First-principles data

## α-cristobalite SiO2(101) surface with 4.9 single silanol groups per nm², surface O atom (bonded to Si, and to Hf of the adsorbate; 0.4 Å below the adsorbate-free surface's top heavy atom) beside the adsorbed product of the step O-Hf(NEtMe)3* + glycol → O-Hf(NEtMe)2(OCH2CH2OH)* + HNEtMe (earlier: Hf(NEtMe)4 binds at O-H and loses NEtMe as HNEtMe), adsorbed at a surface density of 0.61 × 10¹⁴ per cm²
r2SCAN on r2SCAN+rVV10 geometries results
remark: the product may have lower forms
Bader charge of O (ground state): -1.49 e
Bader charge of O (with the core hole, counting its charge): -0.84 e

## ZrHfO4 [Pc, monoclinic], W_Hf defect, polar orthorhombic phase, Hf and Zr in alternate (001) planes, charge +2, atom: O with 1 W at 1.84 Å, 1 Hf at 2.32 Å and 1 Zr at 2.39 Å, 1.8 Å from the defect
r²SCAN results
Bader charge of O (ground state): -1.13 e
change in the Bader charge of O (from the perfect crystal): 0.19 e

## bare α-Al2O3(0001), surface O atom (bonded to 3 Al, and to Ga of the adsorbate; 0.1 Å above the adsorbate-free surface's top heavy atom; one of 2 alike) beside reacted GaEt3 (split into C4H10Ga (on Al and O) and C2H5 (on Al)), coverage 0.73 per nm²
r2SCAN on r2SCAN+rVV10 geometries results
remark: other products may be lower
Bader charge of O (ground state): -1.55 e
Bader charge of O (with the core hole, counting its charge): -0.92 e

## Al2O3 (amorphous) between the (110) faces of two molybdenum electrodes, O atom (bonded to 3 Al at 1.83 to 1.91 Å and 1 Mo at 2.23 Å; 2.2 Å into the amorphous Al2O3 from the electrode's outer plane) in a stack
r²SCAN results
remark: one small model of the interface; the stack has a lower, rebuilt form
Bader charge of O (ground state): -1.71 e
gain of electrons on the atom with a core hole (in the bands within about 1 eV of the Fermi level): -0.01

## AlN(10-10), with one OH on each top Al and one H on each top N, surface O atom (bonded to H and Al, and to Mo of the adsorbate; level with the adsorbate-free surface's top heavy atom) beside the adsorbed product of the step O-H* + MoO2Cl2 → O-MoO2Cl* + HCl, coverage 1.08 per nm²
r2SCAN on r2SCAN+rVV10 geometries results
remark: the surface is metastable, as it has a lower form; the product may have lower forms
Bader charge of O (ground state): -1.49 e
Bader charge of O (with the core hole, counting its charge): -0.91 e

## a-InGaZnO4 functionalized with OH at 6.9 groups/nm², surface O atom (bonded to H and Ga, and to Sn of the adsorbate; 0.8 Å below the adsorbate-free surface's top heavy atom) beside reacted Sn(NMe2)4 (turned into C8H25N4Sn (with H from the slab, on Ga and O)), adsorbed at a surface density of 0.86 × 10¹⁴ per cm²
r2SCAN on r2SCAN+rVV10 geometries results
remark: one small patch, and a learned potential made the glass; the surface is metastable, as it has a lower form; other products may be lower
Bader charge of O (ground state): -1.29 e
Bader charge of O (with the core hole, counting its charge): -0.87 e

## clean Ta(110), O atom (in CH3O; bonded to C, and to 3 Ta of the surface) of reacted MeOH (split into CH3O (on Ta) and H (on Ta)), adsorbed at a surface density of 0.81 × 10¹⁴ per cm²
r2SCAN on r2SCAN+rVV10 geometries results
remark: other products may be lower
Bader charge of O (ground state): -1.28 e
Bader charge of O (with the core hole, counting its charge): -0.81 e
adsorbate's gain of Bader electrons with the core hole (which overstates the charge transfer): 0.41

## bare monoclinic HfO2(001), surface O atom (bonded to 4 Hf; 2.0 Å below the surface's top heavy atom; one of 4 alike)
r2SCAN on r2SCAN+rVV10 geometries results
remark: the surface is metastable, as it has a lower form
Bader charge of O (ground state): -1.35 e
Bader charge of O (with the core hole, counting its charge): -0.82 e

## monoclinic ZrO2, Ge_Zr–F_i complex, charge -3, atom: O with 1 Ge at 1.94 Å, 2 Zr at 2.07 to 2.12 Å and 1 F at 2.47 Å, 1.9 Å from the defect
r²SCAN results
Bader charge of O (ground state): -1.30 e
change in the Bader charge of O (from the perfect crystal): 0.00 e

## clean, dimerized Si0.5Ge0.5(100) with p(2x2) dimer buckling, O atom (in ClMoO2; bonded to Mo, and to Si of the surface) of reacted MoO2Cl2 (split into ClMoO2 (on Ge and Si) and Cl (on Si)), adsorbed at a surface density of 0.82 × 10¹⁴ per cm²
r2SCAN on r2SCAN+rVV10 geometries results
remark: one random arrangement of the alloy; other products may be lower
Bader charge of O (ground state): -1.31 e

## hydroxylated wurtzite ZnO(0001) (5.6 bridging OH/nm²), surface O atom (bonded to H and Zn, and to Ga of the adsorbate; 0.5 Å above the adsorbate-free surface's top heavy atom) beside the adsorbed product of the step O-GaEt2* + H2O → O-GaEt(OH)* + C2H6 (earlier: GaEt3 binds at O-H and loses Et as C2H6), adsorbed at a surface density of 0.92 × 10¹⁴ per cm²
r2SCAN on r2SCAN+rVV10 geometries results
remark: the slab has an unscreened polarization field; the product may have lower forms
Bader charge of O (ground state): -1.31 e
Bader charge of O (with the core hole, counting its charge): -0.85 e

## bare W(110), O atom (bonded to C, and to 2 W of the surface; one of 2 alike) of intact adsorbed Mo(CO)6, coverage 0.88 per nm²
r2SCAN on r2SCAN+rVV10 geometries results
remark: at best metastable, as a reacted form is lower
Bader charge of O (ground state): -1.14 e
Bader charge of O (with the core hole, counting its charge): -0.76 e
adsorbate's gain of Bader electrons with the core hole (which overstates the charge transfer): 0.80

## clean RuAl(110) surface, O atom (bonded to C) of intact adsorbed CO, adsorbed at a surface density of 1.00 × 10¹⁴ per cm²
r2SCAN on r2SCAN+rVV10 geometries results
Bader charge of O (ground state): -1.16 e
Bader charge of O (with the core hole, counting its charge): -0.73 e
adsorbate's gain of Bader electrons with the core hole (which overstates the charge transfer): 0.90

## clean Mo(110), O atom (in C5O5W; bonded to C; one of 2 alike) of the adsorbed product of the step W(CO)6 → W(CO)5* + CO*, adsorbed at a surface density of 0.89 × 10¹⁴ per cm²
r2SCAN on r2SCAN+rVV10 geometries results
remark: the product may have lower forms
Bader charge of O (ground state): -1.13 e
Bader charge of O (with the core hole, counting its charge): -0.73 e
adsorbate's gain of Bader electrons with the core hole (which overstates the charge transfer): 0.93

## Ru(0001), with a full layer of H in fcc hollows, O atom (bonded to Ru; one of 2 alike) of intact adsorbed RuO4, coverage 0.99 per nm²
r2SCAN on r2SCAN+rVV10 geometries results
remark: at best metastable, as a reacted form is lower
Bader charge of O (ground state): -0.61 e

## gaseous (3-aminopropyl)triethoxysilane (APTES), O atom (bonded to C and Si; one of 3 alike), single molecule in vacuum
r2SCAN on r2SCAN+rVV10 geometries results
Bader charge of O (ground state): -1.38 e
Bader charge of O (with the core hole, counting its charge): -0.78 e
range of the initial-state O 1s shifts over the like atoms (highest less lowest): 0.12 eV